{"compound": "InGa6P7", "space_group": "R3m, No. 160", "system": "-1% biaxial strain in the (0001) plane", "method": "HSE06", "lattice constant a [Å]": 3.867, "lattice constant c [Å]": 67.48, "density [g/cm³]": 4.276, "mean distance to the nearest neighbour [Å]": 2.371, "shortest distance from In to its first shell of neighbours [Å]": 2.461, "longest distance from In to its first shell of neighbours [Å]": 2.542}
{"compound": "Mg2In", "space_group": "Immm, No. 71", "method": "PET-OMat-S (machine-learned potential)", "volume [Å³/atom]": 23.1}